{"compound": "Y5Sn13", "space_group": "Immm", "method": "DFT (r2SCAN)", "average volume per atom [Å³/atom]": 26.4}
{"compound": "YBi2", "space_group": "Pnma", "method": "r2SCAN+rVV10", "DOS(EF) (with SOC) [per eV per atom]": 0.47}
{"compound": "sodium cyanamide", "space_group": "C2/m", "method": "hybrid DFT (HSE06)", "calculated smallest direct band-gap energy Eg,dir [eV]": 4.72, "calculated energy gap including spin-orbit interaction [eV]": 4.52}
{"compound": "YIrZn11", "space_group": "C2/m", "method": "DFT (r2SCAN)", "reflectance at 450 nm [%]": 53, "reflectance at 550 nm [%]": 56, "reflectance at 633 nm [%]": 65, "reflectance at 650 nm [%]": 66}
{"compound": "RbBiMgTe3", "space_group": "P2_1/m", "method": "r2SCAN+SOC", "spin-splitting energy ΔE (VB) [meV]": 0.00, "spin-splitting parameter α of the valence band [eV Å]": 0.00, "conduction-electron spin splitting [meV]": 0.00, "spin-splitting parameter α of the conduction band [eV Å]": 0.00}
{"compound": "Ag3PO4", "space_group": "Pmn21", "expt.": "Ag3PO4 (P-43n): density = 6.4 g/cm³", "method": "DFT (r2SCAN)", "energy above the hull (EAH) [meV/atom]": 24, "cohesive energy (E_coh) [eV atom⁻¹]": 4.13, "ρ [g/cm³]": 6.29}
{"compound": "Ag2CuHF6", "space_group": "Pmn2_1", "method": "r2SCAN+U", "net magnetization [Bohr magnetons per atom]": 0.00}
{"compound": "Cs4HTeBr", "space_group": "I4mm", "method": "r2SCAN+rVV10", "E(VB) − E(VB−1) [eV]": 0.00}
{"compound": "Rb3Np2PuS6", "space_group": "C2/m", "method": "r2SCAN+rVV10", "mean Bader charge on rubidium atoms [e]": 0.79, "mean Bader charge on neptunium atoms [e]": 1.89, "mean Bader charge on plutonium atoms [e]": 1.79, "mean Bader charge on sulfur atoms [e]": -1.33}
{"compound": "CrNi", "space_group": "P4/mmm", "method": "DFT (r2SCAN)", "d ln μ/d ln V of the magnetic moment μ": 1.56, "bulk modulus B [GPa]": 157}
{"compound": "C10H10Br2O2", "space_group": "Cc", "method": "hybrid DFT (HSE06)", "calculated energy band gap [eV]": 2.68}
{"compound": "AgHf4Te8", "space_group": "F-43m", "method": "r2SCAN+rVV10", "DOS(EF) (with SOC) [per eV per atom]": 0.37}
{"compound": "In2TiTa2S6", "space_group": "C2/m", "method": "DFT (r2SCAN)", "formation energy [eV atom⁻¹]": -1.06}
{"compound": "CaPdAs2", "space_group": "Cmcm", "method": "DFT (r2SCAN)", "density of states at the Fermi level [per eV per atom]": 0.17}
{"compound": "La6MgGe2Se14", "space_group": "P3", "method": "r2SCAN+rVV10", "electron effective mass in the ab plane [m_e]": 1.6, "effective electron mass in the c direction [m_e]": 0.47}
{"compound": "rhombohedral Bi", "space_group": "R-3m", "method": "r2SCAN+rVV10", "per-atom electron population of the occupied Bi(6s) states": 1.9, "normalized first moment of the occupied Bi 6s projected density of states about EF [eV]": -10.83, "per-atom electron population of the occupied Bi(6p) states": 3.1, "normalized first moment of the occupied Bi 6p projected density of states about EF [eV]": -2.58}
{"compound": "NaSr2LaSe4", "space_group": "P2/m", "method": "r2SCAN+rVV10", "average volume per atom [Å³/atom]": 29.1}
{"compound": "Cs2H2SiP4O14", "space_group": "P-1", "method": "DFT (r2SCAN)", "mean Bader charge on cesium atoms [e]": 0.93, "mean Bader charge on hydrogen atoms [e]": 0.69, "mean Bader charge on silicon atoms [e]": 3.38, "mean Bader charge on phosphorus atoms [e]": 3.88, "mean Bader charge on oxygen atoms [e]": -1.58}
{"compound": "ScZrTe4", "space_group": "P2/m", "method": "r2SCAN+rVV10", "bulk modulus B0 [GPa]": 30}
{"compound": "AcAg4Cd2", "space_group": "I4/mmm", "method": "DFT (r2SCAN)", "mean Bader charge on actinium atoms [e]": 1.68, "mean Bader charge on silver atoms [e]": -0.48, "mean Bader charge on cadmium atoms [e]": 0.12}
{"compound": "Ba3In8Ge3", "space_group": "Immm", "method": "DFT (r2SCAN)", "mean Ba Bader volume [Å^3]": 28.2, "mean In Bader volume [Å^3]": 29.0, "mean Ge Bader volume [Å^3]": 27.3}
{"compound": "Pb3Bi2Se2S4", "space_group": "R-3m", "method": "r2SCAN+rVV10 shifted to the HSE06 gap", "long-wavelength index of refraction": 3.78, "high-frequency relative permittivity": 14.3, "real part of the complex refractive index at 589 nm": 4.83, "Δn (long-wavelength limit)": 0.097, "Δn at 589 nm": 0.436, "direct optical absorption onset E_onset at 1 μm⁻¹ [eV]": 1.38}
{"compound": "SrCrF5", "space_group": "C2/c", "method": "r2SCAN+U", "hydrostatic pressure coefficient of the energy gap [meV/GPa]": 25.8, "calculated hydrostatic deformation potential of the gap (dE_g/dlnV) [eV]": -1.74, "calculated dE_g^dir/d ln V [eV]": -1.74, "d ln μ/d ln V of the magnetic moment μ": 0.05, "bulk modulus B [GPa]": 67.3}
{"compound": "TiNiPd2Pt2", "space_group": "Pmc21", "method": "DFT (r2SCAN)", "per-atom electron population of the occupied Ti(3d) states": 2.7, "normalized first moment of the occupied Ti 3d projected density of states about EF [eV]": -3.01, "per-atom electron population of the occupied Ni(3d) states": 8.8, "normalized first moment of the occupied Ni 3d projected density of states about EF [eV]": -1.84, "per-atom electron population of the occupied Pd(4d) states": 9.3, "normalized first moment of the occupied Pd 4d projected density of states about EF [eV]": -3.01}
{"compound": "CeCmV2O8", "space_group": "I-4m2", "method": "r2SCAN+U", "formation energy [eV atom⁻¹]": -3.15}
{"compound": "Pu2Rh3P", "space_group": "R-3m", "method": "DFT (r2SCAN)", "formation energy [eV atom⁻¹]": -0.90}
{"compound": "gamma-TiAl", "space_group": "P4/mmm", "method": "DFT (r2SCAN)", "remark": "metallic, and in good metals electrons carry most of the heat", "electron thermal conductivity ke at 300 K (WF law) [W m⁻¹ K⁻¹]": 44, "ratio of bulk to shear moduli (K/G)": 1.50, "longitudinal sound velocity [km/s]": 7.49, "S-wave velocity VS [km/s]": 4.45, "Debye-averaged speed of sound [km/s]": 4.92, "Debye temperature θD [K]": 580, "minimum lattice thermal conductivity [W m⁻¹ K⁻¹]": 1.4}
{"compound": "CsCl-type ScIr", "method": "DFT (r2SCAN)", "remark": "metallic, and in good metals electrons carry most of the heat", "electron thermal conductivity ke at 300 K (WF law) [W m⁻¹ K⁻¹]": 230, "ratio of bulk to shear moduli (K/G)": 2.16, "longitudinal sound velocity [km/s]": 4.97, "S-wave velocity VS [km/s]": 2.66, "Debye-averaged speed of sound [km/s]": 2.97, "Debye temperature θD [K]": 347, "minimum lattice thermal conductivity [W m⁻¹ K⁻¹]": 0.88}
{"compound": "Pu2HCl3", "space_group": "C2/m", "method": "r2SCAN+U", "formation energy [eV atom⁻¹]": -1.83}
{"compound": "La2Co2In", "space_group": "Pbam", "method": "DFT (r2SCAN)", "electric field gradient (EFG) Vzz at indium nuclei [×10²¹ V/m²]": 5.87, "η of the EFG at In": 0.34, "absolute value of eQV_zz/h at the indium nucleus [MHz]": 110, "highest nuclear quadrupole resonance frequency of indium [MHz]": 18.1}
{"compound": "Ag5Au5Al2", "space_group": "C2/m", "method": "DFT (r2SCAN)", "dNN(Au–Al) [Å]": 2.62, "nearest-neighbour spacing d(Au–Au) [Å]": 2.74, "dNN(Ag–Au) [Å]": 2.79, "dNN(Ag–Al) [Å]": 2.82}
{"compound": "C11H19NO", "space_group": "P-1", "method": "r2SCAN+rVV10", "per-atom electron population of the occupied N(2p) states": 3.7, "barycentre of the filled part of the N 2p band referenced to the valence band edge Ev [eV]": -5.75}